Computed values

crystal	theory	reacting Si-Br bond length in reactant 1 [angstrom]	Mayer's bond order for the reacting silicon-bromine bond in the first-listed reactant	atomic charge of Si in the first reactant from Hirshfeld population analysis [e]
gas-phase reaction between SiBr4 and GeH2 yielding the insertion product GeH2BrSiBr3	ωB97X-D3(BJ)	2.18	1.26	0.25